| formula | symmetry | theory | result |
|---|---|---|---|
| RhInZnO₄ | Imma | DFT-r2SCAN | compression modulus 173 GPa |
| NbRhGe | F-43m | DFT-HSE06 | calculated Eg (direct) 1.71 eV; calculated Eg (with SOC) 1.33 eV |
| Rh₂CoFe | I-4m2 | DFT-r2SCAN | imaginary part of the dielectric constant due to interband transitions at 0.5 eV 90; imaginary part of the dielectric constant due to interband transitions at 0.75 eV 67; imaginary part of the dielectric constant due to interband transitions at 1 eV 53; imaginary part of the dielectric constant due to interband transitions at 1.25 eV 47; imaginary part of the dielectric constant due to interband transitions at 1.5 eV 42; imaginary part of the dielectric constant due to interband transitions at 2 eV 36 |
| Sn₆V₆Lu | P6/mmm | DFT-r2SCAN | N_5d(EF) of Lu in states/(eV·Lu atom) 0.14; N_4f(EF) of Lu in states/(eV·Lu atom) 0.001; N_3d(EF) of V in states/(eV·V atom) 0.49; N_5s(EF) of Sn in states/(eV·Sn atom) 0.011; N_5p(EF) of Sn in states/(eV·Sn atom) 0.092 |
| TaTi₂Te₆ | C2/m | r2SCAN+rVV10 | 3d orbital population per Ti atom (occupied states) 2.8; EF-referenced center of mass of the occupied Ti 3d partial DOS -2.36 eV; 5d orbital population per Ta atom (occupied states) 4.0; EF-referenced center of mass of the occupied Ta 5d partial DOS -3.00 eV; 5s orbital population per Te atom (occupied states) 1.8; EF-referenced center of mass of the occupied Te 5s partial DOS -11.44 eV |
| ZnNi₂FeN | P4/mmm | DFT-r2SCAN | wavelength of the dip in R(λ) 470 nm; reflectivity at the dip 35 % |
| RhLaTe | P6₃/mmc | DFT-r2SCAN | average interband ε₂ between 800 and 2500 nm 13 |
| Ta₆CaCs₂Cl₁₈ | R-3 | DFT-r2SCAN | atomic volume 25.1 Å3/atom |
| CuCaF₅ | P2₁/c | DFT-r2SCAN | energy offset ΔE to the next same-spin valence band 0.00 eV |
| BiIn₂P | I-42d | r2SCAN+rVV10 | calculated Eg (with SOC) 0.00 eV |
| WFeCo2 | P4/mmm | DFT-r2SCAN | plasma energy 4.37 eV; root mean square (RMS) electron velocity on the Fermi surface 5.26 ×10⁵ m/s; electrical resistivity times electron MFP 14.5 ×10⁻¹⁶ Ω m²; minimum plasma frequency 4.03 eV; ωp,max 4.53 eV; resistivity × MFP along the best axis 13.3 ×10⁻¹⁶ Ω m² |
| Zn₄Pt₅Rh | P4/mmm | DFT-r2SCAN | mean Bader atomic volume of rhodium 13.9 Å^3; mean Bader atomic volume of platinum 17.7 Å^3; mean Bader atomic volume of zinc 10.1 Å^3 |